According to r²SCAN+rVV10, K3Na3CdCl8 (R-3m, rhombohedral) has a splitting of the top two valence bands of 0.00 eV. According to r²SCAN+rVV10, Ag2ZnSiTe4 (I-4, tetragonal) has a splitting of the top two valence bands of 0.10 eV. According to r²SCAN+rVV10, Ag2MgSnTe4 (I-42m, tetragonal) has a splitting of the top two valence bands of 0.00 eV. At the r2SCAN level, KLiBeS2 (I-4m2, tetragonal) shows a splitting of the top two valence bands of 0.00 eV. According to r2SCAN, SrAl2S4 (I422, tetragonal) has a splitting of the top two valence bands of 0.20 eV. At the r2SCAN level, monoclinic WO3 (P21/c, monoclinic) shows a splitting of the top two valence bands of 0.00 eV. At the r2SCAN level, kieserite-type MgSeO4·H2O (C2/c, monoclinic) shows a splitting of the top two valence bands of 0.07 eV. At the r²SCAN+rVV10 level, Ba2Cu2S3 (C2/m) shows a splitting of the top two valence bands of 0.05 eV. At the r²SCAN+rVV10 level, Tl3Dy2ErTe6 (C2/m, monoclinic) shows a splitting of the top two valence bands of 0.91 eV. At the r²SCAN+rVV10 level, Sn(BF4)F (Cc, monoclinic) shows a splitting of the top two valence bands of 1.16 eV. According to r²SCAN+rVV10, Rb2AgVSe4 (Fddd, orthorhombic) has a splitting of the top two valence bands of 0.00 eV. At the r²SCAN+rVV10 level, Na2DyTmTe4 (P2/m, monoclinic) shows a splitting of the top two valence bands of 0.01 eV. According to r²SCAN+rVV10, C14H14B2N2O12Pt (P-1, triclinic) has a splitting of the top two valence bands of 0.39 eV. At the r2SCAN level, SrTeO3 (P21/c, monoclinic) shows a splitting of the top two valence bands of 0.00 eV. According to r²SCAN+rVV10, Cu3In3SiSe8 (P-4, tetragonal) has a splitting of the top two valence bands of 0.00 eV. At the r2SCAN level, Ag3SbS4 (Pmn21, orthorhombic) shows a splitting of the top two valence bands of 0.01 eV. According to r2SCAN, LaLuCu2O2S2 (P4mm, tetragonal) has a splitting of the top two valence bands of 0.00 eV. At the r2SCAN level, Rb2KF3 (Immm) shows a splitting of the top two valence bands of 0.00 eV. At the r2SCAN level, ZnThN2 (R-3m) shows a splitting of the top two valence bands of 0.06 eV. According to r2SCAN, Y2OSe2 (Ibam) has a splitting of the top two valence bands of 0.31 eV. At the r2SCAN level, Na2(SH)I (P21/m) shows a splitting of the top two valence bands of 0.00 eV. At the r²SCAN+rVV10 level, Ca3Te2S (P-3m1, trigonal) shows a splitting of the top two valence bands of 0.00 eV. At the r²SCAN+rVV10 level, Mg3SnTe4 (I-42m) shows a splitting of the top two valence bands of 1.77 eV. At the r2SCAN level, TaFeOsAl (F-43m, cubic) shows a splitting of the top two valence bands of 0.00 eV. According to r2SCAN, NaBaYWO6 (F-43m, cubic) has a splitting of the top two valence bands of 0.00 eV. According to r²SCAN+rVV10, GaSiTe3 (P-31m, trigonal) has a splitting of the top two valence bands of 0.00 eV. According to r2SCAN, LaAg3S3 (R-3, rhombohedral) has a splitting of the top two valence bands of 0.00 eV. According to r2SCAN, RbPdH (Cmcm, orthorhombic) has a splitting of the top two valence bands of 0.14 eV. According to r2SCAN, Cs3NaZn2Sn2 (Pm) has a splitting of the top two valence bands of 0.48 eV. At the r²SCAN+rVV10 level, K2Ba2US6 (C2/m, monoclinic) shows a splitting of the top two valence bands of 0.24 eV. According to r²SCAN+rVV10, Rb2LiPBr6 (Fm-3m) has a splitting of the top two valence bands of 0.41 eV. At the r2SCAN level, Li4PbTiO6 (C2, monoclinic) shows a splitting of the top two valence bands of 0.05 eV.